Calculated properties

| compound | symmetry | case | theory | remark | result |
|---|---|---|---|---|---|
| V_In near the In$_{0.5}$Ga$_{0.5}$As/InP(001) interface, with the In$_{0.5}$Ga$_{0.5}$As pseudomorphic | - | InP side of interface 1, depth 6.7 Å, 4 P first neighbours | HISS | one site in one model; one charge is only metastable; the defect moves or rebonds away from this site; not converged with the cell's size; the same calculation in HSE06 missed its lab check | E(0/-1) − E$_V$, with E$_V$ of In$_{0.5}$Ga$_{0.5}$As 1.00 eV |
| CuAu-ordered GaAlAs2 | P-4m2 | Ni on Ga's site, an ordered alloy | HSE06 hybrid DFT | this method missed its lab check on levels | ZPL energy for electron capture by the 0 charge state 1.50 eV; E$_{rel}$ (e⁻ capture at q = 0) 0.20 eV; average phonon energy ⟨ħω⟩ for electron trapping at a defect of charge 0 26 meV; lower bound on the Huang–Rhys factor S for electron capture in charge state 0 7.7; classical ΔE$_b$ for nonradiative electron capture at charge 0 2.16 eV; PL peak position for radiative electron capture by the 0 charge state 1.31 eV |
| the reaction Ru(acac)2(CO)2(g) + 25/3 O3(g) → Ru(s) + 12 CO2(g) + 7 H2O(g) | - | acac: acetylacetonate | ωB97M(2) with measured sublimation enthalpies | the same calculation in ωB97M-V missed its lab check | ΔH$_{rxn}$(298 K) -69.23 eV |
| α-cristobalite SiO$_2$(101) surface with 4.9 single silanol groups per nm² | - | band of the O-H stretch of weakly hydrogen-bonded OH bonded to Si (one mode per cell) at the reacting site before the step O-SiMe3* + ZrCp(NMe2)3 → O-Zr(C5H5)(NMe2)2* + SiMe3(NMe2) (earlier: SiMe3(NMe2) binds at O-H and loses NMe2 as HNMe2), 1.6 nm² per periodic cell | DFT (PBEsol) | not checked against measurements | infrared band strength per cell for out-of-plane polarisation 16 km/mol |
| hexagonal zirconium diboride | P6/mmm, no. 191 | Ti diffusion via vacancies, occupying the Zr lattice site, associated with a missing Zr atom | PBEsol on r²SCAN geometries | the same calculation in r2SCAN missed its lab check; may not be converged with the cell's size | E$_a$ for diffusion at constant c$_v$ 5.92 eV |
| monoclinic hafnium oxide | - | Lu substituting for Hf adjacent to Sn substituting for Hf, charge 0, spin 1/2, about C1 symmetry, nucleus: O with 3 Hf at 2.05 to 2.13 Å, 2.76 Å from the atom with the most spin | HSE06 hybrid DFT | - | ¹⁷O HFC principal value A$_{ii}$ (lowest in magnitude) 0.90 MHz; intermediate-magnitude principal value of the ¹⁷O hyperfine tensor 0.93 MHz; ¹⁷O HFC principal value A$_{ii}$ (greatest in magnitude) -10.3 MHz; core-polarization contribution to the ¹⁷O isotropic hyperfine coupling constant 2.94 MHz |
| cubic silicon | Fd$\bar{3}$m, no. 227 | Cd substituting for Si at the 90° Shockley partial, Burgers vector 1/6⟨112⟩, line along ⟨110⟩, glide plane (111), core structure: glide set, with the double-period reconstruction, one defect per 15.4 Å of line | r2SCAN meta-GGA | this method missed its lab check | defect–dislocation binding energy at midgap E$_F$, q = 0 at the core and q = -1 in the bulk, positive for attraction 1.06 eV; defect–dislocation binding energy for q = 0, positive for attraction 1.15 eV; defect–dislocation binding energy for q = -1, positive for attraction 0.94 eV; defect–dislocation binding energy for q = -2, positive for attraction 0.94 eV |
| 4H-silicon carbide | - | O substituting for C adjacent to Ti substituting for Si, ground-state structure at each charge state q | r2SCAN meta-GGA | not checked against measurements | minimum principal component of the elastic dipole tensor, charge state +1, Fermi level at the valence band maximum (positive for expansion) -4.2 eV; intermediate principal component of the defect elastic dipole in charge state +1, Fermi energy at the valence-band maximum, positive for a defect that expands the host 7.9 eV; maximum eigenvalue of the elastic dipole tensor P$_{ij}$ for q = +1 and E$_F$ = E$_{VBM}$ (positive = expansive) 12.8 eV |